First-principles data

- bare (0001)-oriented α-Al₂O₃ substrate, ordered monolayer of the carboxylic acid C7H6O2 (R-COOH → RCOO* + H*, R = phenyl, H* on a surface anion), 2-molecule cell, 5.11 molecules/nm²: BEEF-vdW on rev-vdW-DF2 geometries (remark: this kind of calculation missed its lab check; such changes were mostly too negative) work function change upon coating (vacuum level shift, no band bending) -1.64 eV
- TiO₂(101) (anatase, clean surface), ordered monolayer of the phosphonic acid C8H19O3P (R-PO(OH)2 → RPO3H* + H*, R = octyl, H* on a surface anion), 2-molecule cell, 3.45 molecules/nm²: rev-vdW-DF2 (remark: this kind of calculation missed its lab check; such changes were mostly too negative) work function change upon coating (vacuum level shift, no band bending) -1.39 eV
- bare Ru(0001) surface, ordered monolayer of the thiol C11H22S (R-SH → RS* + ½ H2, R = undec-10-enyl), 2-molecule cell, 4.54 molecules/nm²: rev-vdW-DF2 (remark: this kind of calculation missed its lab check; such changes were mostly too negative) ΔWF upon coating -1.68 eV
- bare Cu(100) surface, ordered monolayer of the thiol C18H38S (R-SH → RS* + ½ H2, R = octadecyl), 2-molecule cell, 4.51 molecules/nm²: BEEF-vdW on rev-vdW-DF2 geometries (remark: this kind of calculation missed its lab check; without the metal adatoms that real thiolates bind; such changes were mostly too negative) ΔWF upon coating -1.74 eV
- pristine m-HfO₂(-111), ordered monolayer of the phosphonic acid C4H11O3P (R-PO(OH)2 → RPO3H* + H*, R = butyl, H* on a surface anion), 2-molecule cell, 4.58 molecules/nm²: BEEF-vdW on rev-vdW-DF2 geometries (remark: this kind of calculation missed its lab check; such changes were mostly too negative; a proton has passed between the heads, so the equation gives their average form) work function change upon coating (vacuum level shift, no band bending) -1.32 eV
- bare wurtzite ZnO(10-10), ordered monolayer of the thiol C8H18S (R-SH → RS* + H*, R = octyl, H* on a surface anion), 4.47 molecules per nm², 3 per cell: optB88-vdW on rev-vdW-DF2 geometries (remark: this kind of calculation missed its lab check; such changes were mostly too negative) work function change upon coating (vacuum level shift, no band bending) -0.68 eV
- unmodified TiN (100) surface, ordered monolayer of the phosphonic acid C2H7O3P (R-PO(OH)2 → RPO3H* + ½ H2, R = ethyl), 1-molecule cell, 3.74 molecules/nm²: optB88-vdW on rev-vdW-DF2 geometries (remark: this kind of calculation missed its lab check; such changes were mostly too negative; noisy by about 0.05 eV) ΔWF upon coating 0.38 eV
- bare Ag(111) surface, ordered monolayer of the thiol C11H24S (R-SH → RS* + ½ H2, R = undecyl), 2-molecule cell, 3.97 molecules/nm²: rev-vdW-DF2 (remark: this kind of calculation missed its lab check; without the metal adatoms that real thiolates bind; such changes were mostly too negative) ΔWF upon coating -0.72 eV
- bare W(110), ordered monolayer of the thiol C6H5F9S (R-SH → RS* + ½ H2, R = 1H,1H,2H,2H-perfluorohexyl), 3.54 molecules per nm², 1 per cell: BEEF-vdW on rev-vdW-DF2 geometries (remark: this kind of calculation missed its lab check; such changes were mostly too negative) ΔWF upon coating -0.16 eV
- bare Mo(110) surface, ordered monolayer of the alkyne C20H38 (R-C≡CH → RCC* + ½ H2, R = octadecyl), 1-molecule cell, 3.58 molecules/nm²: r2SCAN+rVV10 on rev-vdW-DF2 geometries (remark: this kind of calculation missed its lab check; such changes were mostly too negative) ΔWF upon coating -0.92 eV
- unmodified Cu₂O (111) surface, ordered monolayer of the thiol C6H5F9S (R-SH → RS* + H*, R = 1H,1H,2H,2H-perfluorohexyl, H* on a surface anion), 1-molecule cell, 1.61 molecules/nm²: rev-vdW-DF2 (remark: this kind of calculation missed its lab check; such changes were mostly too negative; a non-stoichiometric surface may be more stable; includes a rearrangement of the surface) work function change upon coating (vacuum level shift, no band bending) -1.05 eV
- bare Rh(111), ordered monolayer of the thiol C4H10S (R-SH → RS* + ½ H2, R = butyl), 4.6 molecules per nm², 2 per cell: BEEF-vdW on rev-vdW-DF2 geometries (remark: this kind of calculation missed its lab check; such changes were mostly too negative) ΔWF upon coating -1.54 eV